First-principles data

compound; space group; method; result
tetragonal Al2MgZn2; I4/mmm; r²SCAN; ΔHf 0.0 eV atom⁻¹
Y5RhZn4; P4/mmm; r²SCAN; "ratio of absorption cross-section to particle volume for a small sphere suspended in water at wavelengths of 400 to 700 nm 18 μm²/μm³; ratio of absorption cross-section to particle volume for a small sphere suspended in water at wavelengths of 700 to 1350 nm 7.4 μm²/μm³"
tetragonal CaNiSi2Zn; I-4m2; r²SCAN; "ratio of absorption cross-section to particle volume for a small sphere suspended in water at wavelengths of 400 to 700 nm 13 μm²/μm³; ratio of absorption cross-section to particle volume for a small sphere suspended in water at wavelengths of 700 to 1350 nm 11 μm²/μm³"
K2TlBiCl6; R3; r²SCAN with spin–orbit coupling; r2SCAN band gap with spin-orbit coupling 2.26 eV
C4H5ON2Br; P-1; r²SCAN+rVV10; "G 5.5 GPa; Young's modulus E 14.5 GPa; transverse contraction ratio 0.31; mass density 2.12 g/cm³; B 11.7 GPa; universal anisotropy factor AU 5.1"
rhombohedral Cl6Na2NiPb; R3; r²SCAN+U+rVV10; ΔHf -1.5 eV atom⁻¹
trigonal Cl6GaPaRb; P-31c; r²SCAN+rVV10; ΔHf -1.9 eV atom⁻¹
monoclinic Cl5CsMgZn; C2/c; r²SCAN+rVV10; "electron density-of-states effective mass 0.43 m₀; effective density of states at the conduction band edge at 300 K 7.1e+18 cm^-3; energy separation between the two lowest conduction bands 0.76 eV; effective mass of holes 4.6 m₀; hole DOS mass mdh 6.6 m₀; effective valence band density of states (300 K) 4.3e+20 cm^-3"
tetragonal Ge2LaPd2; P4/nmm; r²SCAN; "position of the reflectivity dip 410 nm; dip reflectivity R_dip 31 %"
triclinic Bi14O24W; P1; r²SCAN; me* 1.20 m₀
monoclinic Ba2NRh2Sn2; C2/m; r²SCAN; "hyperbolic spectral bandwidth Δ(ħω) 0.00 eV; interband ε2 averaged over 800–2500 nm 18"
K4ScPu3S8; R-3m; r²SCAN+rVV10; spontaneous magnetization 0.42 T